Simulation summary

hydroxylated (1̄11) face of monoclinic-phase HfO₂ with singly coordinated OH at 2.3 nm⁻² and bridging OH at 2.3 nm⁻², gain peak (mostly the symmetric C-H stretch of CH3 bonded to C) in the infrared difference spectrum (after less before, reacting groups only, field normal to the surface, 20 cm-1 line width) of the step OH* + EtSH → SEt* + H2O, simulation cell of 1.3 nm² / r2SCAN+rVV10 (remark: not checked against measurements; the product may have lower forms) / per-cell gain in infrared absorption intensity, given as that of one equally tall line 1.7 km/mol
bare a-InGaZnO₄, reaction MoO2Cl2 → MoO2Cl* + Cl* (dissociative adsorption), simulation cell of area 1.16 nm² / transition-state theory on HSE06-D3(BJ)//r2SCAN+rVV10 (remark: r2SCAN+rVV10 missed its lab check on barriers; one patch of a glass that a learned potential made) / log_10 k(100 °C) for barrier crossing by the adsorbed reactant (k in s⁻¹) 5.3 / log_10 k(200 °C) for barrier crossing by the adsorbed reactant (k in s⁻¹) 7.0 / log_10 k(300 °C) for barrier crossing by the adsorbed reactant (k in s⁻¹) 8.1 / log_10 k(400 °C) for barrier crossing by the adsorbed reactant (k in s⁻¹) 8.8
the aqueous equilibrium [TaF4(OH)2]⁻ ⇌ [TaOF4(OH)]²⁻ + H⁺ / PBE0-D3(BJ)/SMD//B3LYP-D4 with 12 explicit outer waters (remark: the same calculation in ωB97M-V/SMD missed its lab check; the method's mean absolute error on like measurements is 2.2 log units) / acid dissociation constant (pKa) at 25 °C 5.0
the reaction CH3C(CH2)C(CH2)(CH3)O* + O* → CH3C(CH)C(CH2)(CH3)O* + OH* on Ru(0001) / optB88-vdW//rev-vdW-DF2 (remark: the same calculation in rev-vdW-DF2 missed its lab check) / activation barrier from reactants adsorbed at infinite separation 1.62 eV
reaction IrO(cod)* → Ir(cod)* + O* on Ir(211), cod: 1,5-cyclooctadiene / optB88-vdW//rev-vdW-DF2 (remark: the same calculation in rev-vdW-DF2 missed its lab check) / forward activation barrier from the adsorbed reactant 0.23 eV
the gas-phase dissociative ionization e⁻ + SiF3I → SiF2I + F⁺ + 2 e⁻ / r2SCAN-D4//ωB97X-D3(BJ) (remark: not checked against measurements) / thermochemical threshold at 0 K 24.08 eV
F-decorated •Si≡Si_3 center in the near-interface region of an Al₂O₃/Si(001) stack, 0.6 Å from the bottom Al₂O₃/Si(001) interface (interface 2), on the Si side / HSE06 (remark: one site in one model; the site was built around H, so may be tight; a lower structure may be missing; not checked against measurements) / reaction energy ΔE for passivation with a reservoir of F₂ molecules (Fermi level in the middle of the silicon band gap, negative when exothermic) -4.99 eV / ΔE_pass (from HF, 1/2 H₂ released, E_F at Si midgap, negative if exothermic) -2.09 eV
SiMe2Cl2 adsorbed on bare anatase TiO2(101), coverage 0.86 per nm², reacted: split into SiC2H6Cl (on O and Ti) and Cl (on Ti), 1 Si-Cl bond opened / HSE06-D3//r2SCAN+rVV10 (remark: not checked against measurements; other products may be lower) / reaction energy for chemisorption from the gas, with reaction at the surface (negative = exothermic) -1.69 eV
adlayer of atomic H on Al/Cu-terminated θ-CuAl2(101), A = 1.41 nm² / rev-vdW-DF2 (remark: the surface itself rearranges) / eΦ at an adsorbate coverage of 14.9 per nm² 4.52 eV / adsorbate Bader charge, averaged over the adlayer, at 14.9 adsorbates/nm² -0.70 e / eΦ at an adsorbate coverage of 17.1 per nm² 4.42 eV / adsorbate Bader charge, averaged over the adlayer, at 17.1 adsorbates/nm² -0.69 e / eΦ at an adsorbate coverage of 23.4 per nm² 4.84 eV / adsorbate Bader charge, averaged over the adlayer, at 23.4 adsorbates/nm² -0.67 e
glassy Ga₂O₃, O atom (neighbours Ga at 1.88 Å (which has 4 O), Ga at 1.89 Å (4 O), Ga at 2.09 Å (4 O); 2.35 Å from the defect) at an O vacancy holding one H (charge 0; as H on metal; the missing O was bonded to 3 Ga; nearest metals Ga at 1.8 Å, Ga at 1.8 Å, Ga at 2.5 Å, Ga at 3.1 Å and Ga at 3.4 Å) / HSE06 on r2SCAN geometries (remark: a learned potential made the glass; this form is never the stable one in HSE06) / s-projected atomic spin population (PAW sphere) 0.009 electrons / on-site p spin magnetisation within the PAW radius 0.047 electrons
gas-phase dissociative electron attachment e⁻ + Rh(OMe)2 → Rh(OMe)⁻ + OCH3 / ωB97M-V//ωB97X-D3(BJ) (remark: not checked against measurements; a ground state's spin is unsure; spin-contaminated) / thermochemical threshold at 0 K 1.95 eV
transformation of surface-bound Ta(NH₃)F₂ into surface-bound Ta(NH₂)(HF)F on the nitrogen-terminated (101̄1) face of epsilon-TaN / harmonic transition-state theory on rev-vdW-DF2 (remark: this method missed its lab check on barriers; only an estimate, as no saddle converged; further bonds break past the saddle) / log10(k_f/s⁻¹) at 200 °C -9.1 / log10(k_f/s⁻¹) at 300 °C -5.3 / log10(k_f/s⁻¹) at 400 °C -2.5 / log10 k_r (s⁻¹) for the reverse reaction at 300 °C 3.8
the gas-phase reaction BiH2(NiPr2) → BiH3 + iPrN=CMe2 / CCSD(T)//PBE0-D3(BJ) (remark: not checked against measurements) / one-step enthalpic barrier at 298 K 235.8 kJ mol⁻¹
pair of neutral Mg and W atoms in vacuum, lowest state found, V(r)/(Z_1Z_2e²/4πε_0r) / scalar-relativistic r2SCAN (remark: not checked against measurements; lacks spin-orbit coupling, which matters here) / screening function φ(0.9 Å) 0.0116 / screening function φ(1 Å) 0.00849 / screening function φ(1.1 Å) 0.00620 / screening function φ(1.2 Å) 0.00446 / screening function φ(1.3 Å) 0.00322 / screening function φ(1.4 Å) 0.00236
amorphous Al₂O₃ surface with an OH density of 7.2 nm⁻², etch step HBr(g) → Br (held as an anion, near the surface but with no covalent bond to it) + H (on 1 OH) (HBr splitting its H-Br bond, starting over Al and O), cell area 1.11 nm² / HSE06-D3(BJ)//r2SCAN+rVV10 (remark: not checked against measurements; one patch of a glass that a learned potential made; the surface is metastable, as it has a lower form) / energy of adsorption before the reaction step (negative if bound) -0.54 eV / reaction energy with the separated reactants as the zero of energy -0.59 eV / energy of reaction ΔE_r for the same dissociation to the most energetically favorable product found (referenced to separated reactants, bonding not necessarily as written) -1.13 eV
dissociative ionization of gaseous SbH by electron impact to give Sb + H⁺ + 2 e⁻ / PBE0-D3(BJ)//ωB97X-D3(BJ) (remark: not checked against measurements) / thermochemical threshold at 0 K 16.10 eV